First-principles data

At the DFT (r2SCAN) level, alpha-SrCN2 [Pnma] shows a phonon cut-off frequency ν$_{max}$ of 2160 cm⁻¹, a frequency of the uppermost LO branch as q → 0 of 2160 cm⁻¹, a centroid of the phonon DOS of 516 cm⁻¹, a first-moment Debye temperature of 990 K, a largest gap in the vibrational density of states (VDOS) of 718 cm⁻¹ and a zero-point energy of 96.0 meV per atom.
In experiments on La2Se3 (Th3P4 type, I-43d), the Debye temperature is 240 K (calorimetric, from heat capacity at 70 K). At the r2SCAN+rVV10 level, lanthanum sesquiselenide (La$_{2}$Se$_{3}$) [Pnma] shows a phonon cut-off frequency ν$_{max}$ of 216 cm⁻¹, a frequency of the uppermost LO branch as q → 0 of 216 cm⁻¹, a centroid of the phonon DOS of 122 cm⁻¹, a first-moment Debye temperature of 235 K, a largest gap in the vibrational density of states (VDOS) of 0 cm⁻¹ and a zero-point energy of 22.8 meV per atom.
At the r2SCAN+rVV10 level, Sr2BiGaS5 [Cmc21] shows a phonon cut-off frequency ν$_{max}$ of 393 cm⁻¹, a frequency of the uppermost LO branch as q → 0 of 393 cm⁻¹, a centroid of the phonon DOS of 175 cm⁻¹, a first-moment Debye temperature of 336 K, a largest gap in the vibrational density of states (VDOS) of 31 cm⁻¹ and a zero-point energy of 32.6 meV per atom.
At the r2SCAN+rVV10 level, HgAg$_{2}$SiSe$_{3}$S [Cm] shows a phonon cut-off frequency ν$_{max}$ of 530 cm⁻¹, a frequency of the uppermost LO branch as q → 0 of 530 cm⁻¹, a centroid of the phonon DOS of 157 cm⁻¹, a first-moment Debye temperature of 302 K, a largest gap in the vibrational density of states (VDOS) of 108 cm⁻¹ and a zero-point energy of 29.3 meV per atom.